First-principles data

optB86b-vdW on r²SCAN geometries gives In$_{\mathrm{i}}$ diffusion in IrSi (Pnma) (lattice parameters b < a < c) (remark: not checked against measurements) a migration barrier (along [010]) of 2.16 eV, a migration barrier (in all three dimensions) of 2.58 eV and a solution energy at the highest saddle (against bulk In) of 4.90 eV.
RPBE on r²SCAN geometries predicts that Nb diffusing by the vacancy mechanism in AlTi$_{2}$C (P6$_{3}$/mmc) (on the Al sublattice, in a pair with one Al vacancy) (remark: not checked against measurements; an upper bound; activation energies built on it missed their lab check) has a migration barrier (within the (001) plane) of 0.65 eV and a top of the highest hop in which the guest moves (above the lowest guest-vacancy pair) of 0.61 eV.
optB86b-vdW on r²SCAN geometries gives Y diffusing by the vacancy mechanism in AlSc (Pm-3m) (begun from Y on an Al site and an Al vacancy, lowest pair configuration with Y relocated to an Sc site) (remark: not checked against measurements; the whole cell distorts, so it may depend on the cell's size; an upper bound; activation energies built on it missed their lab check) a migration barrier (in all three dimensions) of 2.91 eV and a top of the highest hop in which the guest moves (above the lowest guest-vacancy pair) of 1.78 eV.
RPBE predicts that diffusion of the pair of substitutional P and a vacancy on Al sites along the coincidence interface of Al3Sc(111) with Ti-terminated TiN(111) (matched at 1:4 surface cells, rotated by 0°, TiN strained by -3.4% and -3.4%) (remark: the same calculation in r2SCAN missed its lab check; an idealized interface) has a migration barrier (along [10-1]) of 1.37 eV, a migration barrier (along [-12-1]) of 1.37 eV, a migration barrier in the easiest direction minus the bulk's of 0.29 eV and a migration barrier in the easiest direction minus the bulk's, plus the segregation energy of -0.22 eV.
r2SCAN meta-GGA predicts that diffusion of the interstitial H along the Σ5 (001) twist grain boundary in diamond-cubic Si (q = -1) (remark: not checked against measurements; no finite-size charge correction; a filled level lies in the conduction band, so the defect's own charge may not be the cell's) has a migration barrier (along [-130]) of 1.16 eV and a migration barrier in the easiest direction minus the bulk's of 0.39 eV.
PBEsol on r²SCAN geometries predicts that Fe diffusing by the vacancy mechanism in MoP (P-6m2) (on the Mo sublattice, in a pair with one Mo vacancy) (remark: not checked against measurements; activation energies built on it missed their lab check) has a migration barrier (within the (001) plane) of 3.90 eV, a upper bound on the migration barrier (in all three dimensions) of 5.52 eV and a top of the highest hop in which the guest moves (above the lowest guest-vacancy pair) of 1.90 eV.
DFT (PBEsol) gives N interstitial transport along the (101) twin in C54-structured TiSi$_{2}$ (a < b < c) (remark: not checked against measurements) a migration barrier (along [010]) of 1.63 eV, a migration barrier (along [-101]) of 1.53 eV, a migration barrier in the easiest direction minus the bulk's of 0.72 eV and a migration barrier in the easiest direction minus the bulk's, plus the segregation energy of 0.15 eV.
r2SCAN meta-GGA predicts that Hf diffusing by the vacancy mechanism in NiSi (Pnma) (substitutional on the Ni site, paired with a Ni vacancy, b < a < c setting) (remark: not checked against measurements; an upper bound; activation energies built on it missed their lab check) has a migration barrier (along [010]) of 2.15 eV, a upper bound on the migration barrier (within the (001) plane) of 2.78 eV, a upper bound on the migration barrier (in all three dimensions) of 2.85 eV and a top of the highest hop in which the guest moves (above the lowest guest-vacancy pair) of 0.78 eV.
RPBE on r²SCAN geometries predicts that Os diffusing by the vacancy mechanism in VN (P-6m2) (on the N sublattice, in a pair with one N vacancy) (remark: not checked against measurements; activation energies built on it missed their lab check) has a migration barrier (within the (001) plane) of 3.54 eV, a upper bound on the migration barrier (in all three dimensions) of 3.54 eV and a top of the highest hop in which the guest moves (above the lowest guest-vacancy pair) of 3.54 eV.
r2SCAN meta-GGA predicts that Zr diffusing by the vacancy mechanism in Re (P6$_{3}$/mmc) (on the Re sublattice, in a pair with one Re vacancy) (remark: not checked against measurements) has a migration barrier (within the (001) plane) of 1.82 eV, a upper bound on the migration barrier (in all three dimensions) of 1.87 eV, a top of the highest hop in which the guest moves (above the lowest guest-vacancy pair) of 1.82 eV and a solute-vacancy binding energy (positive if they attract) of 0.78 eV.
DFT (PBEsol) predicts that diffusion of the interstitial C along the Σ11 (113)[1-10] symmetric tilt grain boundary in fluorite NiSi2 (remark: not checked against measurements; some host atoms leave their sites in the lowest form) has a migration barrier (along [1-10]) of 1.49 eV, a migration barrier (along [33-2]) of 1.79 eV, a migration barrier in the easiest direction minus the bulk's of 1.00 eV and a migration barrier in the easiest direction minus the bulk's, plus the segregation energy of -1.04 eV.
DFT (PBEsol) predicts that diffusion of the interstitial H along the Σ11 (113)[1-10] symmetric tilt grain boundary in L12 Al3Sc (remark: not checked against measurements) has a migration barrier (along [1-10]) of 0.61 eV, a migration barrier (along [33-2]) of 0.76 eV, a migration barrier in the easiest direction minus the bulk's of 0.41 eV and a migration barrier in the easiest direction minus the bulk's, plus the segregation energy of -0.28 eV.
r2SCAN meta-GGA predicts that Mn migration by the vacancy mechanism in Ni3Si (Pm-3m) (on Ni's site, paired with a vacancy of Ni) (remark: not checked against measurements; an upper bound; activation energies built on it missed their lab check) has a migration barrier (in all three dimensions) of 1.17 eV and a top of the highest hop in which the guest moves (above the lowest guest-vacancy pair) of 0.74 eV.
PBEsol on r²SCAN geometries gives Os migration by the vacancy mechanism in TaSi2 (P6222) (on Ta's site, paired with a vacancy of Ta) (remark: not checked against measurements; an upper bound; activation energies built on it missed their lab check) a migration barrier (in all three dimensions) of 5.90 eV and a top of the highest hop in which the guest moves (above the lowest guest-vacancy pair) of 4.74 eV.
r2SCAN meta-GGA predicts that C$_{\mathrm{i}}$ diffusion in zinc-blende InP (path: the lowest for long-range travel, charge 0) (remark: a change of spin could lower the barrier) has a migration barrier of 1.27 eV.
PBEsol on r²SCAN geometries predicts that Sc diffusing by the vacancy mechanism in HfN (Fm-3m) (on the Hf sublattice, in a pair with one Hf vacancy) (remark: not checked against measurements; activation energies built on it missed their lab check) has a migration barrier (in all three dimensions) of 4.83 eV and a top of the highest hop in which the guest moves (above the lowest guest-vacancy pair) of 4.06 eV.
PBEsol on r²SCAN geometries gives Cd diffusing by the vacancy mechanism in MoN (Pnma) (replacing molybdenum, paired with a molybdenum vacancy, with b < c < a) (remark: not checked against measurements; the perfect host can distort, which makes this less sure; a structure wasn't relaxed in its final electronic state; activation energies built on it missed their lab check) a migration barrier (along [010]) of 3.44 eV, a upper bound on the migration barrier (within the (100) plane) of 3.58 eV, a upper bound on the migration barrier (in all three dimensions) of 3.85 eV and a top of the highest hop in which the guest moves (above the lowest guest-vacancy pair) of 0.40 eV.
r2SCAN meta-GGA predicts that Au diffusing by the vacancy mechanism in IrO$_{2}$ (P4$_{2}$/mnm) (on the Ir sublattice, in a pair with one Ir vacancy) (remark: not checked against measurements; a structure wasn't relaxed in its final electronic state; activation energies built on it missed their lab check) has a migration barrier (within the (001) plane) of 4.64 eV, a upper bound on the migration barrier (in all three dimensions) of 4.89 eV and a top of the highest hop in which the guest moves (above the lowest guest-vacancy pair) of 3.86 eV.
PBEsol on r²SCAN geometries gives Pd$_{\mathrm{i}}$ diffusion in Mo$_{2}$C (Pbcn) (cell edges ordered a < c < b) (remark: not checked against measurements) a migration barrier (along [001]) of 0.87 eV, a migration barrier (in all three dimensions) of 1.91 eV and a solution energy at the highest saddle (against bulk Pd) of 6.20 eV.
RPBE on r²SCAN geometries predicts that Ru diffusing by the vacancy mechanism in TiSi (Pnma) (replacing titanium, paired with a titanium vacancy, with b < c < a) (remark: not checked against measurements; activation energies built on it missed their lab check) has a migration barrier (along [010]) of 3.06 eV, a upper bound on the migration barrier (in all three dimensions) of 3.48 eV and a top of the highest hop in which the guest moves (above the lowest guest-vacancy pair) of 2.47 eV.
PBEsol on r²SCAN geometries predicts that Sb diffusing by the vacancy mechanism in TaN (P-6m2) (on the Ta sublattice, in a pair with one Ta vacancy) (remark: not checked against measurements; activation energies built on it missed their lab check) has a migration barrier (within the (001) plane) of 3.84 eV, a upper bound on the migration barrier (in all three dimensions) of 4.23 eV and a top of the highest hop in which the guest moves (above the lowest guest-vacancy pair) of 1.77 eV.
RPBE on r²SCAN geometries gives Zn diffusing by the vacancy mechanism in Ta$_{2}$C (P-3m1) (on the Ta sublattice, in a pair with one Ta vacancy) (remark: not checked against measurements; activation energies built on it missed their lab check) a migration barrier (within the (001) plane) of 3.54 eV, a upper bound on the migration barrier (in all three dimensions) of 5.43 eV and a top of the highest hop in which the guest moves (above the lowest guest-vacancy pair) of 1.51 eV.
DFT (PBEsol) predicts that diffusion of the interstitial C in bulk CoSi2 (remark: the same calculation in r2SCAN missed its lab check; the defect's lowest form includes an antisite, and might come apart; some host atoms leave their sites in the lowest form) has a migration barrier of 1.54 eV.
PBEsol on r²SCAN geometries gives Au diffusing by the vacancy mechanism in AlRh (Pm-3m) (on the Rh sublattice, in a pair with one Rh vacancy) (remark: not checked against measurements; an upper bound; activation energies built on it missed their lab check) a migration barrier (in all three dimensions) of 3.58 eV and a top of the highest hop in which the guest moves (above the lowest guest-vacancy pair) of 2.50 eV.